Calculated properties

C54-TiSi₂, (001) biaxial strain, ε = -1.2% | PBEsol | lowest optical phonon at the zone centre (negative if imaginary): 195.9 cm⁻¹
Zn₂MgSe₃ (space group Pmn2₁, No. 31) | PBEsol | calculated smallest direct gap: 1.543 eV
ordered Mg₀.₅Zn₀.₂₅Cd₀.₂₅Se (space group Cm, No. 8), (010) biaxial strain, ε = +1% | LDA | energy relative to the unstrained cell: 1.488 meV/atom | mean in-plane stress, positive in tension: 0.907 GPa
ordered LuTlS₀.₅Se₁.₅ (space group P3m1, No. 156) | r2SCAN (remark: without LO-TO splitting) | highest zone-center phonon: 255 cm⁻¹
CrNb₅ (space group Cmmm, No. 65), (010) biaxial strain, ε = -1.2% | PBEsol | volume: 16.4 Å³ per atom
VTa₅ (space group Cmmm, No. 65), (010) biaxial strain, ε = +0.75% | r2SCAN | density of states within about 0.2 eV of the Fermi level: 1.382 states/eV per atom | energy relative to the unstrained cell: 1.560 meV/atom | mean in-plane stress, positive in tension: 1.833 GPa
HgAgNaGeSSe₃ (space group P1, No. 1), (010) biaxial strain, ε = +1% | PBEsol | energy relative to the unstrained cell: 0.444 meV/atom | mean in-plane stress, positive in tension: 0.274 GPa
CsCl-type PdLi, (111) in-plane biaxial strain of +3%, no out-of-plane cell relaxation | LDA (remark: without LO-TO splitting) | highest zone-center phonon: 402 cm⁻¹